First-principles data

At the DFT-PBEsol level, B$_\text{i}$ (q = 0) in MgPt$_{5}$Ga (space group #123) (28 atoms per supercell) shows a DOS near E$_{F}$ (about ±0.4 eV) of 0.653 states/eV per atom.
According to DFT (LDA), ZrTa$_{2}$C$_{3}$ (space group #71) has a DOS near E$_{F}$ (about ±0.4 eV) of 0.285 states/eV per atom.